Calculated properties

* non-crystalline In–Ga–Zn oxide with [In]:[Ga]:[Zn] = 1:2:1, Ga atom (bonded to 4 O at 1.80 to 1.86 Å), defect-free quenched configuration #1: HSE06 on r2SCAN geometries (remark: such values missed their lab check; a learned potential made the glass) quadrupole interaction constant C_Q of the ⁷¹Ga nucleus -10.6 MHz
* amorphous oxide of Ga and Zn in the atomic ratio 2:1, Ga atom (bonded to 4 O; 2.64 Å from the defect) at an O vacancy (charge +2; the missing O was bonded to 2 Ga and 2 Zn; nearest metals Ga at 1.8 Å, Zn at 2.3 Å, Zn at 2.6 Å, Ga at 2.6 Å and Zn at 3.0 Å): LAK on r2SCAN geometries (remark: such values missed their lab check; a learned potential made the glass; includes a lasting rearrangement of the glass) quadrupole interaction constant C_Q of the ⁷¹Ga nucleus 11.6 MHz